{"formula": "TiNb3B8", "sg": "P6/mmm", "case": "plane: (0 0 1), along: 1 0 0", "xc": "r2SCAN", "(001)[100] ideal shear strength [GPa]": 37.6, "γ at τ_max [%]": 30}
{"formula": "IrOs2O6", "sg": "P42/mnm", "case": "plane: (0 0 1), along: 1 0 0", "xc": "r2SCAN", "(001)[100] ideal shear strength [GPa]": 39.3, "γ at τ_max [%]": 38}
{"formula": "Mg6Ti8N7", "sg": "P-3m1", "case": "plane: (0 0 1), along: 1 0 0", "xc": "r2SCAN", "(001)[100] ideal shear strength [GPa]": 2.2, "γ at τ_max [%]": 5}
{"formula": "HfTiB4", "sg": "P6/mmm", "case": "plane: (0 0 1), along: 1 0 0", "xc": "r2SCAN", "(001)[100] ideal shear strength [GPa]": 44.3, "γ at τ_max [%]": 28}